First-principles data

When H_i defect in amorphous In-Ga-Zn oxide, cation ratio In:Ga:Zn = 1:2:1 (171-atom model no. 4) is calculated with r2SCAN (remark: a learned potential made the glass; not checked against measurements), the mean energy over all O sites, relative to the most stable form found (charge +1) is 1.24 eV and the standard deviation of the energy over all O sites (charge +1) is 0.40 eV. We ran DD-PBE0 on r2SCAN geometries on iron interstitial in amorphous SiO2 (charge +1, Fermi level at the gap centre, ⟨lowest-energy site⟩ averaged over the simulation cells) (remark: not checked against measurements; a learned potential made the glass) and found that its solution energy (against a free Fe atom) is -1.60 eV. When Ga on Hf's site next to interstitial H in HfZrO4 (Pc) (polar orthorhombic phase, Hf and Zr in alternate (001) planes, charge 0, atom: Ga with 6 O at 1.95 to 2.07 Å, part of the defect) is calculated with HSE06 ΔSCF on r2SCAN geometries (remark: such values missed their lab check, which had only other elements), the core-level Ga 2p binding-energy shift (relative to Ga on Hf's site at charge -1) is 0.17 eV. We ran ωB97M-V/SMD//B3LYP-D4 on the aqueous cleavage of the Si-H bond of Si(AsH2)(SiH3)(OH)-H (a cluster model of silicon with arsenic) by F⁻ (extra explicit waters: 3, etchant: 1 M, mechanism: associative) (remark: this method missed its lab check; the change with temperature is unreliable) and found that its Gibbs energy barrier at 80 °C (largest rise from the reactants or any minimum reached first) is 97.3 kJ/mol and its log10 of the Eyring rate per bond in s⁻¹ (80 °C, 1 mol/L of etchant) is -1.5. We ran rev-vdW-DF2 on Al–Cl scission in adsorbed Al(CH3CH(CH2)CH3)3Cl yielding surface-bound Al(CH3CH(CH2)CH3)3 and Cl fragments on Al/Ni-terminated NiAl(110) (remark: this method missed its lab check) and found that its activation barrier from the adsorbed reactant is 0.47 eV. We ran ωB97M-V/SMD//B3LYP-D4 with 12 explicit outer waters plus a DLPNO-CCSD(T) correction found without them on the aqueous complexation reaction [Bi(H2O)8]³⁺ + F⁻ = [BiF(H2O)7]²⁺ + H2O (remark: the same calculation in ωB97M-V/SMD missed its lab check; the method's mean absolute error on like measurements is 2.3 log units) and found that its log10 of the binding constant at 25 °C is 6.8. We ran transition-state theory on r2SCAN+rVV10 on the reaction H* + H* → H2(g) (recombinative desorption) with one atom from each of two neighbouring top atoms that aren't dimerised (GeH-H and SnH-H) on Ge(001)-(2×1)-H surface (slab model with a 2.56 nm² lateral cell) (remark: this method missed its lab check on barriers; a lower path may exist) and found that its log10 of the rate constant of crossing the barrier in s⁻¹ (300 °C) is -0.6, its log10 of the rate constant of crossing the barrier in s⁻¹ (400 °C) is 1.6 and its log10 of the rate constant of crossing the barrier in s⁻¹ (500 °C) is 3.2. When C on Hf's site in monoclinic HfO2 (P21/c) (neutral, C relaxed off the site, like an interstitial beside a vacancy, 1e20 defects/cm³, 300 K, relaxation-time approximation) is calculated with HSE06 (partly with r2SCAN force constants) + T-matrix and Boltzmann transport (remark: the same calculation in r2SCAN missed its lab check; the host's anharmonic force constants fit less well than usual), the phonon frequency (below which 50% of the heat is carried) is 2.0 THz and the phonon mean free path (below which 50% of the heat is carried) is 32 nm. When gaseous BCl3(py)⁻ (doublet, anion of: trichloro(pyridine)boron) is calculated with ωB97X-D3(BJ), the zero-point energy is 2.630 eV. When fcc Rh(111) under a graphene monolayer (periodic surface cell of 100 Å²) is calculated with r2SCAN + Boltzmann transport (remark: this method missed its lab check), the diffuseness 1 - p of electron scattering (share of drift momentum lost, 0 if specular) is 0.647 and the added resistivity times thickness per surface of a thick film is 3.36 μΩ cm nm. We ran RPBE//r2SCAN+rVV10 on the reaction O-H* + MoF6 → O-MoF5* + HF on TiN(111) terminated by a full O overlayer where the next N plane would sit, with one H per three O (0.93 nm² of surface per supercell) (remark: not checked against measurements) and found that its reaction energy (from the separated reactants to the adsorbed products) is 0.37 eV, its reaction energy (from the separated reactants to the separated products) is -0.16 eV and its desorption energy of the gaseous product is -0.52 eV. When an O atom (of a hydroxyl; neighbours Ga at 1.93 Å (which has 5 O), Zn at 1.93 Å (4 O); H at 0.966 Å; 0.97 Å from the defect) at interstitial H (charge -1; as a hydroxyl; nearest metals Zn at 2.4 Å, Ga at 2.4 Å, Zn at 2.6 Å, Ga at 2.9 Å and Zn at 3.2 Å) in amorphous In-Ga-Zn oxide (In:Ga:Zn = 1:3:6) is calculated with HSE06 on r2SCAN geometries (remark: such values missed their lab check; a learned potential made the glass; it may ionize in a larger cell; metals trap two of the electrons, and in HSE06 such forms are almost never as stable as charge +1; the sign means little, as η is near 1), the quadrupole coupling C_Q of ¹⁷O is 7.58 MHz and the field-gradient asymmetry η is 0.81. When a freestanding (-111)-oriented monoclinic ZrO2 (P21/c) thin film with a thickness of 6 cation layers (bare, doped with 1 La for Zr and 1 interstitial H per 44 Å² cell, dopants in the middle layers) is calculated with LDA on r2SCAN+rVV10 geometries (remark: not checked against measurements), the solution energy (taking up hexagonal La2O3 and H2O and giving off monoclinic ZrO2) is 0.430 eV per La and the magnitude of the change on doping in the vacuum-level step is 0.54 eV. When a surface O atom (bonded to 3 Al; accepting an H bond from O; 3.0 Å below the adsorbate-free surface's top heavy atom) beside intact adsorbed BF3 on amorphous Al2O3 surface at a coverage of 7.2 OH per nm² (adsorption density 0.90 nm⁻²) is calculated with r2SCAN on r2SCAN+rVV10 geometries (remark: one small patch, and a learned potential made the glass; the surface is metastable, as it has a lower form; a bond of the surface opens), the Bader charge of O (ground state) is -1.63 e and the Bader charge of O (with the core hole, counting its charge) is -0.94 e. When an F atom (in HF, which has no bond to the surface; bonded to H; donating an H bond to F) of reacted F2 (split into HF (with H from the slab, with no bond to the surface) and F (on Al)) on AlN(0001) with 75% NH2 and 25% NH3 on the top-layer Al sites (adsorption density 1.00 nm⁻²) is calculated with PBEsol ΔSCF on r2SCAN+rVV10 geometries (remark: its lab check passed, but had no case like this; the slab has an unscreened polarization field; the slab's own field lowers the top's lines by roughly 0.55 eV against the substrate's; other products may be lower), the core-level F 1s binding energy (from the vacuum level of the adsorbate-free surface, calibrated to one measured line) is 690.59 eV. We ran vdW-DF2 on atomic sulfur adsorbed on the clean (110) facet of Mo (0.89/nm² coverage) and found that its shortest bond from adsorbate S to surface Mo is 2.45 Å. We ran PBE0-D3(BJ) on gaseous PtMe2(PMe3)2 and found that its dipole moment is 5.21 D, its HOMO energy is -5.89 eV, its theoretical HOMO-LUMO gap is 5.50 eV, its zero-point energy is 796.1 kJ/mol, its standard entropy at 298 K is 587 J/(mol K) and its harmonic wavenumber of the strongest infrared band is 958 cm-1. When an Ir dopant on a Si site in quartz (SiO2) (#154) (net spin moment: 1 μB for charge +2, 0 μB for charge +1) is calculated with HSE06, the mass-weighted displacement ΔQ between the charge states (+2/+1) is 3.72 amu^½ Å and the largest displacement of an atom between the charge states (+2/+1) is 0.32 Å. When the gas-phase dissociative ionization e⁻ + Nb(OMe) → Nb + OCH3⁺ (rearranged) + 2 e⁻ is calculated with B2GP-PLYP-D3(BJ)//ωB97X-D3(BJ) (remark: not checked against measurements), the thermochemical threshold energy at 0 K is 11.50 eV. When an O atom (bonded to 4 In; 3.00 Å from the defect) at an O vacancy (charge 0; the missing O was bonded to 3 In; nearest metals In at 1.5 Å, In at 1.8 Å, In at 3.0 Å, In at 3.6 Å and In at 3.7 Å) in In2O3 (amorphous) is calculated with r2SCAN (remark: such values missed their lab check; a learned potential made the glass), the quadrupole coupling C_Q of ¹⁷O is -2.71 MHz and the field-gradient asymmetry η is 0.32. When SiH4 on amorphous Si3N4 bearing F and NH at 4.3 and 4.3 per nm², respectively (0.86 intact molecules per nm²) is calculated with r2SCAN+rVV10 (remark: one small patch, and a learned potential made the glass; the surface is metastable, as it has a lower form), the shortest nonbonded distance from adsorbate H to surface H is 2.28 Å and the largest change in Si-H bond length on adsorption is 0.005 Å. When an ordered monolayer of the alkene C14H12 (Si-H* + R-CH=CH2 → Si-CH2CH2R*, R = biphenyl-4-yl) on Si(111), with one H on each top Si atom (5.21 molecules per nm², 2 per cell) is calculated with BEEF-vdW on rev-vdW-DF2 geometries (remark: this kind of calculation missed its lab check; such changes were mostly too negative), the change in work function on coating (the step in the vacuum level, with no band bending) is -0.71 eV. We ran rev-vdW-DF2 on CH3NC(CH3)NCH2 on the (10-15) surface of ruthenium and found that its zero-point energy change on adsorption is 0.03 eV, its net Bader charge on the adsorbate is -0.49 e, its work function change on adsorption (one adsorbate per 1.35 nm²) is -0.71 eV and its highest harmonic wavenumber of the adsorbate is 3055 cm-1. When the elementary step AlH(CH3)2* + RuF5* → AlH(CH3)2F* + RuF4* on Al-terminated RuAl(100) is calculated with harmonic transition-state theory on r2SCAN+rVV10//rev-vdW-DF2 (remark: the same calculation in rev-vdW-DF2 missed its lab check on barriers), the log10 of the forward rate constant in s⁻¹ (200 °C, per site at unit coverages) is 7.4, the log10 of the forward rate constant in s⁻¹ (300 °C, per site at unit coverages) is 8.5, the log10 of the forward rate constant in s⁻¹ (400 °C, per site at unit coverages) is 9.3 and the log10 of the backward rate constant in s⁻¹ (300 °C, per site at unit coverages) is -10.9.